- molybdenum [Im-3m], Cr randomly substituted for Mo, 25.0 per 100 lattice sites, begun with parallel moments: PBEsol (remark: from only two cells) mean absolute local magnetic moment 0.00 Bohr magnetons, largest absolute magnetic moment on any atom 0.03 Bohr magnetons
- iron disilicide [P4/mmm], Si randomly substituted for Fe, 6.2 per 100 lattice sites, or 19% of the Fe sites, begun with parallel moments: PBEsol (remark: a cell changed shape, which a film might not allow) mean absolute local magnetic moment 0.03 Bohr magnetons, largest absolute magnetic moment on any atom 0.68 Bohr magnetons
- dicobalt silicide [Pnma], random distribution of interstitial oxygen, 12.0 per 100 lattice sites, begun with parallel moments: LDA on PBEsol geometries (remark: any ferromagnetism of this host is weak, and may not be real) mean absolute local magnetic moment 0.34 Bohr magnetons, largest absolute magnetic moment on any atom 1.02 Bohr magnetons
- cobalt monosilicide [P213], random distribution of interstitial nitrogen, 12.0 per 100 lattice sites, begun with parallel moments: r2SCAN on PBEsol geometries (remark: some moments ended antiparallel, which may not be the lowest order; not fully relaxed; this functional tends to overestimate metals' moments) mean absolute local magnetic moment 0.11 Bohr magnetons, largest absolute magnetic moment on any atom 1.05 Bohr magnetons